{"compound": "KLaTi2O6", "space_group": "P4/mmm", "method": "r2SCAN", "remark": "doubtful", "hole mass (harmonic mean over directions) [m_e]": 1.143}
{"compound": "MgGeO2", "space_group": "Pnma, No. 62", "method": "GLLB-SC", "hole mass (harmonic mean over directions) [m_e]": 0.990}
{"compound": "Pb6S5Se", "space_group": "P2/m, No. 10", "method": "r2SCAN", "remark": "doubtful", "hole mass (harmonic mean over directions) [m_e]": 0.143}
{"compound": "InGaYN3", "space_group": "P3m1, No. 156", "system": "at the lattice parameters of YScInN3", "method": "LDA", "hole mass (harmonic mean over directions) [m_e]": 0.660}
{"compound": "AlNaSiO4", "space_group": "P6_3, No. 173", "method": "PBE", "hole mass (harmonic mean over directions) [m_e]": 2.165}
{"compound": "fluorite CdF2", "space_group": "Fm-3m", "method": "r2SCAN+D3(BJ)", "hole mass (harmonic mean over directions) [m_e]": 2.827}
{"compound": "Al7As6Sb", "space_group": "I-4m2, No. 119", "method": "PBEsol", "remark": "doubtful", "hole mass (harmonic mean over directions) [m_e]": 0.273}
{"compound": "PbHfBa2O6", "space_group": "P4/mmm, No. 123", "method": "PBEsol", "remark": "doubtful", "hole mass (harmonic mean over directions) [m_e]": 0.571}
{"compound": "InSc3N4", "space_group": "C2/m, No. 12", "system": "-1.5% (001) biaxial strain, out-of-plane dimension fixed", "method": "LDA", "hole mass (harmonic mean over directions) [m_e]": 0.580}
{"compound": "Sn2ZnCdO6", "space_group": "R3, No. 146", "method": "PBE", "hole mass (harmonic mean over directions) [m_e]": 2.585}
{"compound": "AlGaLu2O6", "space_group": "C2/m, No. 12", "method": "PBE", "hole mass (harmonic mean over directions) [m_e]": 2.610}
{"compound": "Si6GeC5", "space_group": "P31m, No. 157", "method": "PBE", "hole mass (harmonic mean over directions) [m_e]": 0.534}
{"compound": "Nb2LuLaO8", "space_group": "C2, No. 5", "method": "LDA", "hole mass (harmonic mean over directions) [m_e]": 1.776}
{"compound": "InGaZnO4", "space_group": "R3m", "method": "PBE+U", "remark": "doubtful", "hole mass (harmonic mean over directions) [m_e]": 1.332}
{"compound": "Hf3Sr2BaO9", "space_group": "P-3m1, No. 164", "method": "AM05", "hole mass (harmonic mean over directions) [m_e]": 1.217}
{"compound": "HfFe2PbO6", "space_group": "R3, No. 146", "method": "PW91", "hole mass (harmonic mean over directions) [m_e]": 1.711, "largest spin moment on one atom [μB]": 3.779}
{"compound": "SrBaTe2O6", "space_group": "Pm, No. 6", "method": "PBE", "remark": "doubtful", "hole mass (harmonic mean over directions) [m_e]": 0.633}
{"compound": "Mg2CdZnTe4", "space_group": "P3m1", "method": "BLYP+D3(BJ)", "hole mass (harmonic mean over directions) [m_e]": 0.341, "shear modulus (Hill average) [GPa]": 12.57, "Young's modulus (Hill average) [GPa]": 34.37, "elastic constant C11 [GPa]": 60.42, "elastic constant C12 [GPa]": 36.85}
{"compound": "KFeCr2O8", "space_group": "C2/m", "system": "-2% biaxial strain in the (001) plane", "method": "PBE", "remark": "doubtful", "hole mass (harmonic mean over directions) [m_e]": 2.717}
{"compound": "MoWS3Se", "space_group": "P3m1, No. 156", "system": "(0001) biaxial strain, ε = -2%", "method": "PBE+D3(BJ)", "hole mass (harmonic mean over directions) [m_e]": 0.874, "energy relative to the unstrained cell [meV/atom]": 13.37, "mean in-plane stress, positive in tension [GPa]": -5.971}
{"compound": "Ga3InSe3S", "space_group": "P3m1, No. 156", "system": "+1% axial strain in the [0001] direction", "method": "PBE+D3(BJ)", "hole mass (harmonic mean over directions) [m_e]": 0.257}
{"compound": "zinc-blende GaN", "space_group": "F-43m", "method": "SCAN", "hole mass (harmonic mean over directions) [m_e]": 0.364, "experimental value": "GaN (wurtzite, P63mc): hole mass = 0.8 m_e"}
{"compound": "BiLi3O4", "space_group": "Pmn2_1, No. 31", "method": "PBEsol", "hole mass (harmonic mean over directions) [m_e]": 1.062}
{"compound": "TiZrCa2O6", "space_group": "I4/m, No. 87", "method": "LDA", "remark": "doubtful", "hole mass (harmonic mean over directions) [m_e]": 0.736}